Calculated properties

At the DFT (LDA) level, HfSSe (space group P3m1) (uniaxially strained by +2% along [11-20]) (remark: without LO-TO splitting) shows an ω_max(Γ) of 307 cm⁻¹. According to MACE-MPA-0 (machine-learned potential), Hf2SnGeO8 (space group Immm) (under an applied pressure of 5 GPa) (remark: without LO-TO splitting) has an ω_max(Γ) of 781 cm⁻¹. At the DFT-PBE level, hexagonal close-packed Zr (-3% equibiaxial strain in (10-10)) (remark: without LO-TO splitting) shows an ω_max(Γ) of 169 cm⁻¹. According to DFT-PBE, WC-type MoN (space group P-6m2) (-1.5% biaxial strain in the (0001) plane) (remark: without LO-TO splitting) has an ω_max(Γ) of 502 cm⁻¹.